Ti4CO in I-4m2
functional: anisotropic Eliashberg theory in r2SCAN
superconducting transition temperature from anisotropic Eliashberg theory with the r2SCAN functional: 1.7 K

β-Mn-type Al2Mo3C (211) surface
functional: DFT (r2SCAN)
surface energy γ: 2.29 J m-2

Hf4MgO9 in C2/m
functional: DFT (r2SCAN)
volume per atom: 11.6 Å3/atom

Li2MnTi3O8 in P31c
functional: r2SCAN+U
density ρ: 3.78 g/cc
decomposition energy (negative if stable): 33 meV atom⁻¹

Pb2Y2O7 in Fd-3m, (110) surface
functional: DFT (r2SCAN)
surface energy γ: 1.08 J m-2

cubic tin dioxide in Pa-3
functional: DFT (r2SCAN)
density ρ: 7.54 g/cc
decomposition energy (negative if stable): 99 meV atom⁻¹
cohesion energy: 4.75 eV/atom
measured: SnO2 (tetragonal, P42/mnm): density = 6950 kg/m³ (293 K), cohesive energy = 4.77 eV per atom (atomization enthalpy at 298 K, thermochemical cycle)

YWN2 in Pnma, (112) surface
functional: DFT (r2SCAN)
surface energy γ: 1.84 J m-2

W2O8P in P212121
functional: DFT (r2SCAN)
bulk modulus: 108 GPa

Hf6C5N in C2/m
functional: DFT (r2SCAN)
magnetic moment per atom: 0.00 Bohr magnetons per atom

Fe7Pt6 in R-3m, (10-11) surface
functional: DFT (r2SCAN)
surface energy γ: 1.94 J m-2

CaGaSn in P63/mmc, (10-16) surface
functional: DFT (r2SCAN)
surface energy γ: 0.76 J m-2

ZnSnF6 (zinc hexafluorostannate) in R-3
functional: Boltzmann equation in the hybrid HSE06
remark: relaxed again to a volume 9% larger than its try's
coherence (tunnelling) conductivity normalised to total κ_L at 300 K (HSE06 + BTE): 11.54 %
HSE06 Boltzmann-transport lattice thermal conductivity anisotropy (highest/lowest direction) at 300 K: 1.32
lattice thermal conductivity along the least conductive direction at 300 K (BTE, HSE06): 2.86 W/(m·K)
mean phonon Γ/ω (HSE06, 300 K): 4.0 %
directionally averaged HSE06 κ_L at 300 K: 3.17 W/(m·K)